Calculations on Sc$_{2}$TmTl$_{3}$Te$_{6}$ (space group C2/m) with r²SCAN+rVV10 yield a distance to the next valence band of 0.92 eV.
With r²SCAN+rVV10, we obtain for InLaBr$_{4}$ (space group R-3m) a distance to the next valence band of 1.09 eV.
Calculations on AgYSeS (space group R-3m) with r2SCAN meta-GGA yield a distance to the next valence band of 0.01 eV.
Calculations on CdAu2O4 (space group I41/a) with r2SCAN meta-GGA yield a distance to the next valence band of 0.23 eV.
Calculations on stibnite antimony trisulfide (space group Pnma) with r²SCAN+rVV10 yield a distance to the next valence band of 0.00 eV.
Calculations on Tl2Hg3Te4 (space group C2/c) with r²SCAN+rVV10 yield a distance to the next valence band of 0.27 eV.
Calculations on Rb$_{2}$OHI (space group P2$_{1}$/m) with r²SCAN+rVV10 yield a distance to the next valence band of 0.06 eV.
With r²SCAN+rVV10, we obtain for Au$_{2}$AgCsSe$_{2}$ (space group C2/m) a distance to the next valence band of 0.54 eV.